Computed values

Within SevenNet-l3i5 (machine-learned potential), tetragonal Li2TlNbO4 in I-42m, tetragonal is found to have an arithmetic mean of the Voigt and Reuss shear moduli of 13.95 GPa, a VRH Young's modulus of 37.86 GPa, an elastic constant C11 of 75.40 GPa, an elastic constant C12 of 43.62 GPa, an elastic constant C13 of 30.11 GPa and an elastic constant C33 of 52.11 GPa.
Hf4O4TeS3 in I4mm was studied in SevenNet-0+D3(BJ) (machine-learned potential), where its arithmetic mean of the Voigt and Reuss shear moduli equals 37.63 GPa, its VRH Young's modulus equals 93.39 GPa, its elastic constant C11 equals 201.0 GPa, its elastic constant C12 equals 43.83 GPa, its elastic constant C13 equals 26.27 GPa and its elastic constant C33 equals 54.49 GPa.
Within PET-MAD-S 1.6 (machine-learned potential), tetragonal CsMg4N2As in P4/mmm, tetragonal is found to have an arithmetic mean of the Voigt and Reuss shear moduli of 26.82 GPa, a VRH Young's modulus of 66.42 GPa, an elastic constant C11 of 143.4 GPa, an elastic constant C12 of 13.06 GPa, an elastic constant C13 of 5.35 GPa and an elastic constant C33 of 69.97 GPa.
Within MACE-MPA-0 (machine-learned potential), LaY5IrSe2 in Amm2 is found to have an arithmetic mean of the Voigt and Reuss shear moduli of 25.25 GPa, a VRH Young's modulus of 66.54 GPa, a ν (Hill average) of 0.318, a longitudinal wave speed c_L in a polycrystal of 3.748 km s⁻¹, a polycrystalline transverse sound velocity of 1.937 km s⁻¹ and a θ_D from elastic constants of 219.1 K.
orthorhombic VGa2 in Fddd, orthorhombic was studied in MACE-MPA-0 (machine-learned potential), where its arithmetic mean of the Voigt and Reuss shear moduli equals 47.54 GPa, its VRH Young's modulus equals 116.7 GPa, its ν (Hill average) equals 0.228, its longitudinal wave speed c_L in a polycrystal equals 4.665 km s⁻¹, its polycrystalline transverse sound velocity equals 2.771 km s⁻¹ and its θ_D from elastic constants equals 355.1 K.
monoclinic C3H5ClN2S in P2_1/c, monoclinic was studied in rVV10, where its arithmetic mean of the Voigt and Reuss shear moduli equals 3.71 GPa, its VRH Young's modulus equals 10.34 GPa and its ν (Hill average) equals 0.393.
Within MACE-MPA-0 (machine-learned potential), tetragonal Zr2VNiGe2 in P-4m2, tetragonal is found to have an arithmetic mean of the Voigt and Reuss shear moduli of 74.67 GPa, a VRH Young's modulus of 190.8 GPa, an elastic constant C11 of 208.8 GPa, an elastic constant C12 of 111.4 GPa, an elastic constant C13 of 97.21 GPa and an elastic constant C33 of 258.3 GPa.
Ca2CuFeO3Se in P4/nmm was studied in PET-OMat-S (machine-learned potential), where its arithmetic mean of the Voigt and Reuss shear moduli equals 42.07 GPa, its VRH Young's modulus equals 109.3 GPa, its elastic constant C11 equals 157.0 GPa, its elastic constant C12 equals 87.99 GPa, its elastic constant C13 equals 56.83 GPa and its elastic constant C33 equals 117.0 GPa.
Within PET-OMat-S (machine-learned potential), monoclinic Ba8Te3SeH8 in C2/m, monoclinic is found to have an arithmetic mean of the Voigt and Reuss shear moduli of 15.69 GPa, a VRH Young's modulus of 40.01 GPa, a ν (Hill average) of 0.275, a longitudinal wave speed c_L in a polycrystal of 3.228 km s⁻¹, a polycrystalline transverse sound velocity of 1.797 km s⁻¹ and a θ_D from elastic constants of 199.1 K.
tetragonal Rh4Zn3As in I4/mmm, tetragonal was studied in PET-MAD-S 1.6 (machine-learned potential), where its arithmetic mean of the Voigt and Reuss shear moduli equals 78.23 GPa, its VRH Young's modulus equals 203.8 GPa, its elastic constant C11 equals 286.9 GPa, its elastic constant C12 equals 105.5 GPa, its elastic constant C13 equals 125.3 GPa and its elastic constant C33 equals 261.4 GPa.
Within PET-OMat-S+D3(BJ) (machine-learned potential), orthorhombic Zr2I5Br in Amm2, orthorhombic is found to have an arithmetic mean of the Voigt and Reuss shear moduli of 9.95 GPa, a VRH Young's modulus of 24.44 GPa and a ν (Hill average) of 0.228.
monoclinic Rb2BaZn2S4 in C2/m, monoclinic was studied in DFT-r2SCAN, where its arithmetic mean of the Voigt and Reuss shear moduli equals 14.24 GPa, its VRH Young's modulus equals 35.36 GPa, its ν (Hill average) equals 0.241, its longitudinal wave speed c_L in a polycrystal equals 3.410 km s⁻¹ and its polycrystalline transverse sound velocity equals 1.992 km s⁻¹.
MnFeHfSi2 in I-4m2 was studied in PET-OMat-S (machine-learned potential), where its arithmetic mean of the Voigt and Reuss shear moduli equals 74.26 GPa, its VRH Young's modulus equals 194.6 GPa, its elastic constant C11 equals 232.7 GPa, its elastic constant C12 equals 151.5 GPa, its elastic constant C13 equals 125.6 GPa and its elastic constant C33 equals 269.0 GPa.
monoclinic La2IrGe in P2_1/m, monoclinic was studied in SevenNet-0 (machine-learned potential) (remark: doubtful: it relaxed to a cell whose proportions differ from the given one's by over 8%), where its arithmetic mean of the Voigt and Reuss shear moduli equals 16.27 GPa, its VRH Young's modulus equals 45.06 GPa, its ν (Hill average) equals 0.385, its longitudinal wave speed c_L in a polycrystal equals 3.182 km s⁻¹, its polycrystalline transverse sound velocity equals 1.378 km s⁻¹ and its θ_D from elastic constants equals 155.9 K.
triclinic C20H10I8O4 in P-1, triclinic was studied in SevenNet-l3i5+D3(BJ) (machine-learned potential), where its arithmetic mean of the Voigt and Reuss shear moduli equals 4.66 GPa, its VRH Young's modulus equals 12.43 GPa, its ν (Hill average) equals 0.335, its longitudinal wave speed c_L in a polycrystal equals 2.397 km s⁻¹, its polycrystalline transverse sound velocity equals 1.194 km s⁻¹ and its θ_D from elastic constants equals 158.0 K.
Within SevenNet-l3i5 (machine-learned potential), tetragonal BaAgTeF in P4/nmm, tetragonal is found to have an arithmetic mean of the Voigt and Reuss shear moduli of 13.67 GPa, a VRH Young's modulus of 36.61 GPa, an elastic constant C11 of 69.33 GPa, an elastic constant C12 of 22.93 GPa, an elastic constant C13 of 29.77 GPa and an elastic constant C33 of 43.43 GPa.